Computed values

Calculations on Sn on Ba's site in Ba5SnTe6 (space group C2/m) (site 4g at 0 0.33 0) with HSE (remark: further charges may be stable) yield a (+/0) level relative to the valence band maximum of 0.35 eV and a (+/0) level's depth below the conduction band minimum of 1.95 eV.
Calculations on Co on Ca's site in Ca2SiSe4 (space group Pnma) (site 4a at 0 0 0) with r2SCAN+rVV10 with HSE06 band edges yield a number of singly occupied orbitals in the 0 charge state of 3 and a number of singly occupied orbitals in the -1 charge state of 2.
Calculations on GaMg₂(0001) surface (space group P6̄2c) (terminated by half a layer of Ga over Mg₃Ga) with r²SCAN yield an electron work function of 3.74 eV.
With r2SCAN+rVV10, we obtain for Sb₃AsTe₆(001) surface (space group P2₁/m) (terminated by Te over Sb, Te and Te and, on the other side, terminated by Te over Sb, Te and Sb) a surface energy averaged over both terminations of 0.23 J/m² and an average of the principal surface stresses (mean of both faces, tension positive) of 0.1 N/m.
With r2SCAN+rVV10 with HSE06 band edges, we obtain for the point defect V_{Cd} in SnCdCu₂Te₂S₂ (space group Fmm2) a (0/−) level relative to the valence band maximum of 0.03 eV, a (0/−) level's depth below the conduction band minimum of 0.53 eV, a (−/2−) level relative to the valence band maximum of 0.12 eV and a (−/2−) level's depth below the conduction band minimum of 0.44 eV.
Calculations on the point defect Re_{Mo} in ordered W₀.₅Mo₀.₅S₂ (space group P3̄m1) (defect formation energy minimized over growth conditions) with r2SCAN+rVV10 with HSE06 band edges yield a formation energy at the VBM for charge state +1 of 0.12 eV, a formation energy at the VBM for charge state 0 of 1.01 eV and a formation energy at the VBM for charge state -1 of 2.35 eV.
With r²SCAN, we obtain for the (100) surface of TaW3 (space group Fm-3m) (ending in half a plane of TaW over 2 W) an isotropic part of the surface stress tensor (positive for tension) of 2.9 N/m.
Calculations on IrBi₃O₇(001) surface (space group Cmcm) (terminated by 2 O over BiIr) with r²SCAN yield an electron work function of 5.00 eV.